trigonal Nb2MoSe2Te4 (P3m1, trigonal) | DFT-LDA | electronic density of states near the Fermi level (within about 0.4 eV): 0.648 states/eV per atom
tetragonal Ti4ZnGe7 (I-4m2, tetragonal), V_Zn^{0}, periodic cell with 48 atoms | DFT (PBEsol) | electronic density of states near the Fermi level (within about 0.4 eV): 0.449 states/eV per atom
tetragonal Pd4In3Al (P4/mmm, tetragonal), Pd_In^{0} (next to 1 Al, 5 In and 8 Pd), periodic cell with 32 atoms | DFT (r2SCAN) | electronic density of states near the Fermi level (within about 0.4 eV): 0.337 states/eV per atom
rhombohedral SnSTe (R3m, rhombohedral), Pb_Sn (3-fold site), 1/8 substitution | TM | electronic density of states near the Fermi level (within about 0.4 eV): 0.307 states/eV per atom
hexagonal Co3Cu (P-6m2, hexagonal), Al_Co (site 2 of 4), 16.7% Al-doped | DFT (PBEsol) (remark: doubtful: the run may have ended in a false, metastable or unconverged electronic or spin state) | electronic density of states near the Fermi level (within about 0.4 eV): 0.996 states/eV per atom | DOS spin polarization near EF: -24.57 % | net spin magnetization integrated over the cell: 4.764 Bohr magnetons | maximum local spin moment: 1.595 Bohr magnetons
tetragonal HfRh2Ga (P4/mmm, tetragonal), V_Hf^{0}, periodic cell with 32 atoms | DFT (PBEsol) | electronic density of states near the Fermi level (within about 0.4 eV): 0.338 states/eV per atom
TiTa5W6 (C2/m) | DFT (r2SCAN) | electronic density of states near the Fermi level (within about 0.4 eV): 0.865 states/eV per atom
alpha′-CoFe, W_Co, 1/16 substitution | DFT-LDA | electronic density of states near the Fermi level (within about 0.4 eV): 1.200 states/eV per atom | DOS spin polarization near EF: -59.17 % | net spin magnetization integrated over the cell: 63.73 Bohr magnetons | maximum local spin moment: 2.518 Bohr magnetons
Mg2LaPd2 (I4/mmm) | rev-vdW-DF2 | electronic density of states near the Fermi level (within about 0.4 eV): 0.509 states/eV per atom
ScAg8Zn4 (C2/m) | TM | electronic density of states near the Fermi level (within about 0.4 eV): 0.436 states/eV per atom
Hf3Ta2S3Se7 (P3m1), As substituting for S (site 2 of 3), 1 in 9 | HSE12 | electronic density of states near the Fermi level (within about 0.4 eV): 0.241 states/eV per atom
tetragonal UMn4P2 (P4_2/mnm, tetragonal) | DFT-LDA | electronic density of states near the Fermi level (within about 0.4 eV): 1.533 states/eV per atom